Calculated properties

| Crystal | Symmetry | System | Method | Remark | ¹⁴N Fermi contact hyperfine constant [MHz] | Dipolar hyperfine coupling T of ¹⁴N (A∥ = A$_{iso}$ + 2T) [MHz] | ¹⁴N nuclear quadrupole coupling constant [MHz] | Spin density integrated over the atom's Voronoi cell [electrons] |
|---|---|---|---|---|---|---|---|---|
| alpha-GaN | - | Sn$_\text{Ga}$–V$_\text{Ga}$ complex, charge 0, spin 1, about Cs symmetry, nucleus: N with 2 Ga at 1.88 Å and 1 Sn at 1.98 Å, 3.39 Å from the atom with the most spin | PBEsol on HSE06 geometries | - | 2.06 | 1.17 | -2.31 | 0.056 |
| wurtzite AlN | P6$_3$mc, no. 186 | Ge$_\text{Al}$–Ge$_\text{Al}$ complex, charge -1, spin 1/2, about Cs symmetry, nucleus: N with 3 Al at 1.87 to 1.91 Å and 1 Ge at 2.01 Å, 2.01 Å from the atom with the most spin, mean of 2 alike | DD-PBE0 on HSE06 geometries | this charge is never the stable one | 63.5 | 4.67 | 1.37 | 0.113 |